First-principles data

Tl2CuVCl6 (P-3m1) was studied in r2SCAN+U+rVV10, where its mean Bader atomic volume of thallium equals 30.1 Å3, its mean Bader atomic volume of copper equals 11.1 Å3, its mean Bader atomic volume of vanadium equals 9.2 Å3 and its mean Bader atomic volume of chlorine equals 25.9 Å3. K2SrPuF8 (I-4m2) was studied in r2SCAN+U, where its mean Bader atomic volume of potassium equals 18.0 Å3, its mean Bader atomic volume of strontium equals 17.0 Å3, its mean Bader atomic volume of plutonium equals 15.5 Å3 and its mean Bader atomic volume of fluorine equals 15.4 Å3. TlCdBr$_2$Cl (#123) was studied in r2SCAN+rVV10, where its mean Bader atomic volume of thallium equals 35.1 Å3, its mean Bader atomic volume of cadmium equals 15.6 Å3, its mean Bader atomic volume of bromine equals 35.1 Å3 and its mean Bader atomic volume of chlorine equals 30.1 Å3. Bi$_3$TiSbO$_9$ (#4) was studied in r2SCAN, where its mean Bader atomic volume of bismuth equals 17.9 Å3, its mean Bader atomic volume of titanium equals 7.3 Å3, its mean Bader atomic volume of antimony equals 9.1 Å3 and its mean Bader atomic volume of oxygen equals 13.0 Å3. Within r2SCAN, La$_8$MgAl$_2$ (#71) is found to have a mean Bader atomic volume of lanthanum of 32.1 Å3, a mean Bader atomic volume of magnesium of 30.3 Å3 and a mean Bader atomic volume of aluminum of 33.9 Å3. Within r2SCAN, Sr$_3$ScIn$_{12}$ (#123) is found to have a mean Bader atomic volume of strontium of 19.1 Å3, a mean Bader atomic volume of scandium of 14.0 Å3 and a mean Bader atomic volume of indium of 29.6 Å3. Within r2SCAN, Ag$_3$SCl (#4) is found to have a mean Bader atomic volume of silver of 20.2 Å3, a mean Bader atomic volume of sulfur of 21.2 Å3 and a mean Bader atomic volume of chlorine of 26.8 Å3. Within r2SCAN, Sr$_2$CuO$_2$Br (#166) is found to have a mean Bader atomic volume of strontium of 18.8 Å3, a mean Bader atomic volume of copper of 23.9 Å3, a mean Bader atomic volume of oxygen of 17.6 Å3 and a mean Bader atomic volume of bromine of 37.0 Å3. Within r2SCAN+rVV10, cubic cesium tin chloride (#221) is found to have a mean Bader atomic volume of cesium of 42.0 Å3, a mean Bader atomic volume of tin of 20.7 Å3 and a mean Bader atomic volume of chlorine of 34.9 Å3. Pd$_8$Au$_2$Se (#44) was studied in r2SCAN, where its mean Bader atomic volume of palladium equals 16.0 Å3, its mean Bader atomic volume of gold equals 17.9 Å3 and its mean Bader atomic volume of selenium equals 14.4 Å3. Within r2SCAN, SrMg$_3$Cu$_2$ (#191) is found to have a mean Bader atomic volume of strontium of 21.2 Å3, a mean Bader atomic volume of magnesium of 10.9 Å3 and a mean Bader atomic volume of copper of 38.7 Å3. Pb4LuSb3O13 (R3m) was studied in r2SCAN, where its mean Bader atomic volume of lead equals 21.9 Å3, its mean Bader atomic volume of lutetium equals 11.7 Å3, its mean Bader atomic volume of antimony equals 9.0 Å3 and its mean Bader atomic volume of oxygen equals 13.7 Å3.